{"compound": "NbW2Mo3", "space_group": "Cmmm", "system": "(010) surface, 4.7 Å film", "method": "DFT-PBEsol", "E_surf [J/m2]": 4.19}
{"compound": "La3PdGe3", "space_group": "Imm2", "system": "(010) surface, 10.8 Å film", "method": "PET-OMat-S (machine-learned potential)", "E_surf [J/m2]": 1.01}
{"compound": "Mg₆Pd₂Cu", "space_group": "P3̄m1, trigonal", "system": "(112̄0) facet, 4.6 Å slab", "method": "DFT (r2SCAN)", "E_surf [J/m2]": 0.84}
{"compound": "V₄CrMn₃", "space_group": "P4/mmm, tetragonal", "system": "(110) facet, 4.0 Å slab", "method": "hybrid DFT (HSE06)", "remark": "doubtful: it includes the strain energy of another functional's geometry", "E_surf [J/m2]": 3.65}
{"compound": "Y₃C", "space_group": "Immm, orthorhombic", "system": "(010) facet, 9.9 Å slab", "method": "DFT (r2SCAN)", "E_surf [J/m2]": 0.85}
{"compound": "RuRh", "space_group": "P3̄m1, trigonal", "system": "(101̄1) facet, 9.0 Å slab", "method": "DFT (r2SCAN)", "E_surf [J/m2]": 3.14}
{"compound": "La2CoPtO6", "space_group": "P21/c", "system": "(010) surface, 8.7 Å film", "method": "DFT (r2SCAN)", "E_surf [J/m2]": 1.22}
{"compound": "alpha-TeVO₄", "system": "(001) facet, 18.1 Å slab", "method": "optPBE-vdW", "remark": "doubtful: it includes the strain energy of another functional's geometry", "E_surf [J/m2]": 0.60}
{"compound": "KIn₂ClBr₂", "space_group": "I4/mmm, tetragonal", "system": "(110) facet, 9.6 Å slab", "method": "DFT (r2SCAN)", "E_surf [J/m2]": 0.10}
{"compound": "LaAsS", "space_group": "Pnma, orthorhombic", "system": "(010) facet, 5.9 Å slab", "method": "PET-OMat-S (machine-learned potential)", "E_surf [J/m2]": 1.13}
{"compound": "Hf3CoGe2", "space_group": "Pnma", "system": "(100) surface, 15.8 Å film", "method": "DFT (r2SCAN)", "E_surf [J/m2]": 1.83}
{"compound": "ZrPtSi₂", "space_group": "Cmcm, orthorhombic", "system": "(001) facet, 7.8 Å slab", "method": "MACE-MPA-0 (machine-learned potential)", "E_surf [J/m2]": 1.50}